Simulation summary

Within HSE, O-vacancy defect near the interface of an amorphous SiO2 film on amorphous InGaZnO4 (model #2) (3.4 Å into the amorphous InGaZnO4 from interface 2, total charge 0, reaction: the O vacancy + H2 → 2 H on its cations) (remark: one path at one site in one model; not checked against measurements) is found to have an initial-state energy, E_IS, with the lone neutral site and H2 in the gas phase as the energy zero of 0.65 eV, a relative energy of the transition state (zero: separated neutral site and H2 gas molecule) of 1.21 eV and an E_FS relative to neutral site + H2(g) of 0.40 eV.
intact In–O bond near the amorphous Al2O3/amorphous InGaZnO4 interface (3.3 Å into the amorphous InGaZnO4 from interface 2, total charge 0, reaction: In-O + H2 → In-H + H-O) was studied in RPBE (remark: one path at one site in one model; may include a change elsewhere in the stack; not checked against measurements), where its initial-state energy, E_IS, with the lone neutral site and H2 in the gas phase as the energy zero equals 0.67 eV and its relative energy of the transition state (zero: separated neutral site and H2 gas molecule) equals 1.68 eV.
Within HSE, a regular Zn-O bond near the interface of amorphous HfO2 on amorphous InGaZn4O7 (0.2 Å into the amorphous HfO2 from interface 1, total charge 0, reaction: Zn-O + H2 → Zn-H + H-O) (remark: one path at one site in one model; an end point may not be fully relaxed; the reactants have a lower arrangement; not checked against measurements) is found to have an initial-state energy, E_IS, with the lone neutral site and H2 in the gas phase as the energy zero of 2.00 eV.
an O vacancy near where SiO2 meets the (11-20) face of 4H-SiC (0.0 Å into the amorphous SiO2 from interface 1, total charge 0, reaction: Si-Si + H2 → Si-H + H-Si) was studied in HSE (remark: one path at one site in one model; may include a change elsewhere in the stack; the reactants have a lower arrangement; not checked against measurements), where its initial-state energy, E_IS, with the lone neutral site and H2 in the gas phase as the energy zero equals 0.43 eV.
intact Zn–O bond near the amorphous HfO2/amorphous In3GaZn2O8 interface (0.4 Å into the amorphous HfO2 from interface 2, total charge 0, reaction: Zn-O + H2 → Zn-H + H-O) was studied in r2SCAN+rVV10 (remark: one path at one site in one model; the bonds that change differ from those named; not checked against measurements), where its initial-state energy, E_IS, with the lone neutral site and H2 in the gas phase as the energy zero equals 0.73 eV, its relative energy of the transition state (zero: separated neutral site and H2 gas molecule) equals 1.58 eV and its E_FS relative to neutral site + H2(g) equals 0.79 eV.
an O vacancy near the interface of SiO2 on Si(001) (model 2) (1.4 Å into the Si from interface 1, total charge 0, reaction: Si-Si + H2 → Si-H + H-Si) was studied in RPBE (remark: one path at one site in one model; may include a change elsewhere in the stack; the reactants have a lower arrangement; not checked against measurements), where its initial-state energy, E_IS, with the lone neutral site and H2 in the gas phase as the energy zero equals 0.43 eV.